{"compound": "Y₄Rh₃Ga₁₆", "space_group": "P4/mmm", "method": "r²SCAN", "ε_2 at 0.5 eV excluding the intraband (Drude) term": 36, "ε_2 at 0.75 eV excluding the intraband (Drude) term": 28, "ε_2 at 1 eV excluding the intraband (Drude) term": 32, "ε_2 at 1.25 eV excluding the intraband (Drude) term": 35, "ε_2 at 1.5 eV excluding the intraband (Drude) term": 35, "ε_2 at 2 eV excluding the intraband (Drude) term": 29}